At the ωB97M-V/SMD//B3LYP-D4 with no outer waters level, the aqueous conversion of [Zn(C5H7NO4)(H2O)3] (trigonal bipyramidal, singlet, ligand bound by 1 amine N and 1 carboxyl O) to [Zn(C5H7NO4)(H2O)] (tetrahedral, singlet, ligand bound by 1 amine N and 2 carboxyl O) (balanced by liquid water; ligand, in any protonation state: L-glutamate) (remark: not checked against measurements) shows a change in standard Gibbs free energy at 25 °C of -4.5 kJ mol⁻¹.
At the LC-ωPBE-D3(BJ)/SMD//B3LYP-D4 with no outer waters level, the aqueous conversion of [FeBr(H2O)5]⁺ (octahedral, quintet) to [FeBr(H2O)4]⁺ (trigonal bipyramidal, quintet) (balanced by liquid water) (remark: not checked against measurements) shows a change in standard Gibbs free energy at 25 °C of 5.1 kJ mol⁻¹.
According to r²SCAN-D4/SMD//B3LYP-D4 with no outer waters, the aqueous conversion of [Ca(C3H2O4)(OH)(H2O)5]⁻ (capped trigonal prismatic, singlet, ligand bound by 1 carboxyl O) to [Ca(C3H2O4)(OH)(H2O)4]⁻ (octahedral, singlet, ligand bound by 1 carboxyl O) (balanced by liquid water; ligand, in any protonation state: malonate) (remark: not checked against measurements) has a change in standard Gibbs free energy at 25 °C of -0.7 kJ mol⁻¹.
At the PBE0-D3(BJ)/SMD//B3LYP-D4 with no outer waters level, the aqueous conversion of [TaO(C2H4NO2)(OH)3]⁻ (distorted octahedral, singlet, ligand bound by 1 O on N and 1 carbonyl O, protonated at amide N) to [Ta(C2H4NO2)(OH)5]⁻ (pentagonal bipyramidal, singlet, ligand bound by 1 O on N and 1 carbonyl O, protonated at amide N) (balanced by liquid water; ligand, in any protonation state: acetohydroxamate) (remark: not checked against measurements) shows a change in standard Gibbs free energy at 25 °C of 33.5 kJ mol⁻¹.